crystal  symmetry  system  experiment  method  result
orthorhombic HfPbS$_3$  Pnma  -  -  HSE06+D3  magnetic moment per atom 0.00 μ_B/atom
orthorhombic N$_5$NbSr$_5$  Pbcm  -  -  r2SCAN meta-GGA  E$_f$ -1.09 eV atom⁻¹
tetragonal Al$_2$PdPt$_4$Y  I4/mmm  -  -  r2SCAN meta-GGA  density ρ 13.49 g/cm^3; decomposition energy (negative if stable) -32 meV/atom; electronic DOS g(E$_F$) 0.20 per eV per atom
monoclinic Li$_3$O$_6$SbZn$_2$  C2/m  -  -  r2SCAN meta-GGA  E$_f$ -1.88 eV atom⁻¹
monoclinic BrCl$_2$Fe  C2/c  -  -  r2SCAN+U+rVV10  modulus of rigidity 7 GPa; Young's modulus of elasticity 17 GPa
La2ZnO4  Cmce  -  -  r2SCAN meta-GGA  mean atomic volume 14.0 Å3/atom
B20 FeGe  -  -  -  r2SCAN meta-GGA  chroma 1; CIELAB lightness 76; CIE a* 1; CIE 1976 colour parameter b* 1; minimum plasma frequency over polarization directions 1.44 eV; principal plasma energy ratio ħω_p,mid/ħω_p,max 0.99
trigonal CuGa$_3$Hf$_2$  P3m1  (11-20) surface  -  r2SCAN meta-GGA  surface energy σ 1.55 J/m^2
monoclinic SbSe$_7$Sn$_4$  Cm  element: Sn  -  r2SCAN+rVV10  range of ¹¹⁹Sn Mössbauer isomer shifts across sites 1.74 mm/s; ¹¹⁹Sn Mössbauer quadrupole splitting ΔE$_Q$ 0.86 mm/s
orthorhombic O$_2$Ta$_3$  Aem2  -  -  HSE06 hybrid DFT  theoretical band gap 0.00 eV
orthorhombic Ba$_3$Na$_2$Pd  Cmmm  -  -  r2SCAN meta-GGA  mean atomic volume 47.8 Å3/atom
hcp Pd  P63/mmc  (0001) surface  Pd (Fm-3m): work function 5.12 eV (given as minus the chemical potential of the bulk metal)  r2SCAN meta-GGA  workfunction 5.26 eV